{"formula": "Bi2O2S", "sg": "Pnnm", "case": "Bi 4f7/2 core level", "xc": "HSE", "binding energy from the valence band top [eV]": 156.05}
{"formula": "monoclinic MoY2O6", "case": "inner-shell 3d electrons of Y atoms, reference: yttrium, in space group 194", "xc": "r²SCAN", "binding energy from the valence band top [eV]": 155.37, "binding energy shift [eV]": -0.43, "initial state part of the shift [eV]": -2.78, "screening part of the shift [eV]": 2.35}
{"formula": "BaMg2Sb2", "sg": "P-3m1", "case": "Mg 2p3/2 core level", "xc": "HSE", "binding energy from the valence band top [eV]": 49.90}
{"formula": "defect chalcopyrite CdIn2Te4", "sg": "I-4", "case": "Te 3d core level, reference: NiTe2, in space group 164", "xc": "r²SCAN", "binding energy from the valence band top [eV]": 572.11, "binding energy shift [eV]": -0.51, "initial state part of the shift [eV]": -1.34, "screening part of the shift [eV]": 0.83}